Calculated properties

- zirconium titanate (space group I41/a): PBEsol (remark: doubtful: the cell and its end members may not have kept one structure) alloy formation enthalpy from the P42/nmc parent compounds ZrO2 and TiO2 -54.73 meV per atom
- ZrTi3O8 (space group I-42m): HSE06 (remark: doubtful: it includes the strain energy of another functional's geometry) alloy formation enthalpy from the P42/nmc parent compounds ZrO2 and TiO2 -6.413 meV per atom